Calculated properties

With PBEsol, we obtain for HfV2B6 (hafnium vanadium boride) (space group P6/mmm) a lowest optical-branch frequency at the BZ center (negative for an imaginary mode) of 241.8 cm^-1.
With SevenNet-0 (machine-learned potential), we obtain for Pb4SSe2Te (space group P4/mmm) a lowest optical-branch frequency at the BZ center (negative for an imaginary mode) of -61.19 cm^-1.
With MEAM (force field), we obtain for the Mn-Ni compound Mn5Ni (space group P-62m) a lowest optical-branch frequency at the BZ center (negative for an imaginary mode) of 127.7 cm^-1.
With PBEsol, we obtain for the Ag-Cu-Al compound AgCu2Al (space group P4mm) a lowest optical-branch frequency at the BZ center (negative for an imaginary mode) of 119.0 cm^-1.
With SevenNet-l3i5 (machine-learned potential), we obtain for the Ba-Ir-Ga compound BaIrGa2 (space group P6_3/mmc) a lowest optical-branch frequency at the BZ center (negative for an imaginary mode) of 33.94 cm^-1.
With rVV10, we obtain for Hf2S3Te (space group Pm) a lowest optical-branch frequency at the BZ center (negative for an imaginary mode) of 56.39 cm^-1.
Calculations on the Co-Pt-Ni-Al compound Co2PtNi2Al5 (space group P4/mmm) with MACE-MPA-0 (machine-learned potential) yield a lowest optical-branch frequency at the BZ center (negative for an imaginary mode) of 64.70 cm^-1.
With PET-MAD-S 1.6 (machine-learned potential), we obtain for TiTaSb (titanium tantalum antimonide) (space group I4/mmm) a lowest optical-branch frequency at the BZ center (negative for an imaginary mode) of 89.52 cm^-1.